{"formula": "insertion channel of the gas-phase SiH₂ + NbF₅ reaction leading to Nb(SiH₂F)F₄", "xc": "collision theory for hard spheres 5 Å across", "remark": "not checked against measurements; no saddle was found, and the real rate may be far lower; may be far slower at low pressure", "log10 of an upper bound on the rate constant in cm³ molecule⁻¹ s⁻¹ (100 °C, high-pressure limit)": -9.4, "log10 of an upper bound on the rate constant in cm³ molecule⁻¹ s⁻¹ (200 °C, high-pressure limit)": -9.3, "log10 of an upper bound on the rate constant in cm³ molecule⁻¹ s⁻¹ (300 °C, high-pressure limit)": -9.3, "log10 of an upper bound on the rate constant in cm³ molecule⁻¹ s⁻¹ (400 °C, high-pressure limit)": -9.2}
{"formula": "the gas-phase protolysis Ni(tmeda)Cl2 + N2H4 → Ni(NH2NH)(tmeda)Cl + HCl", "case": "tmeda: tetramethylethylenediamine", "xc": "collision-limit rate theory on ωB97M-V//ωB97X-D3(BJ)", "remark": "this method missed its lab check on rates; no saddle was found, and the real rate may be far lower; a ground state's spin is unsure", "log10 of an upper bound on the rate constant in cm³ molecule⁻¹ s⁻¹ (100 °C, high-pressure limit)": -29.3, "log10 of an upper bound on the rate constant in cm³ molecule⁻¹ s⁻¹ (200 °C, high-pressure limit)": -25.3, "log10 of an upper bound on the rate constant in cm³ molecule⁻¹ s⁻¹ (300 °C, high-pressure limit)": -22.6, "log10 of an upper bound on the rate constant in cm³ molecule⁻¹ s⁻¹ (400 °C, high-pressure limit)": -20.7}
{"formula": "gas-phase ligand exchange between ScBr₃ and AlI₃ to form ScBr₂I and AlBrI₂", "xc": "collision-limit rate theory on ωB97M-V//ωB97X-D3(BJ)", "remark": "not checked against measurements; no saddle was found, and the real rate may be far lower; the pair may be trapped as a complex", "log10 of an upper bound on the rate constant in cm³ molecule⁻¹ s⁻¹ (100 °C, high-pressure limit)": -9.9, "log10 of an upper bound on the rate constant in cm³ molecule⁻¹ s⁻¹ (200 °C, high-pressure limit)": -9.8, "log10 of an upper bound on the rate constant in cm³ molecule⁻¹ s⁻¹ (300 °C, high-pressure limit)": -9.8, "log10 of an upper bound on the rate constant in cm³ molecule⁻¹ s⁻¹ (400 °C, high-pressure limit)": -9.7}
{"formula": "the gas-phase ligand exchange ZrF4 + AlI3 → ZrF3I + AlFI2", "xc": "collision-limit rate theory on ωB97M-V//ωB97X-D3(BJ)", "remark": "not checked against measurements; no saddle was found, and the real rate may be far lower; the pair may be trapped as a complex", "log10 of an upper bound on the rate constant in cm³ molecule⁻¹ s⁻¹ (100 °C, high-pressure limit)": -9.9, "log10 of an upper bound on the rate constant in cm³ molecule⁻¹ s⁻¹ (200 °C, high-pressure limit)": -9.8, "log10 of an upper bound on the rate constant in cm³ molecule⁻¹ s⁻¹ (300 °C, high-pressure limit)": -9.7, "log10 of an upper bound on the rate constant in cm³ molecule⁻¹ s⁻¹ (400 °C, high-pressure limit)": -9.6}